[DFT-r2SCAN] a-InGaZnO4 model prepared by cooling at 3 K/ps, Ga atom (bonded to 5 O; 2.92 Å from the defect) at an O vacancy holding one H (charge -1; as H on metal; the missing O was bonded to 3 In; nearest metals In at 1.6 Å, In at 2.1 Å, In at 2.2 Å, Ga at 2.9 Å and Ga at 3.5 Å) (remark: not checked against measurements; a learned potential made the glass; metals trap two of the electrons, and in HSE06 such forms are almost never as stable as charge +1; without the cell's charged background, about 0.2 eV higher per unit of positive charge; with the core hole its sign may differ): Ga 1s binding energy shift in the initial-state approximation, relative to the Ga mean in the pristine film = 0.06 eV, Ga 1s BE shift (initial state only, same atom, defective minus pristine) = 0.17 eV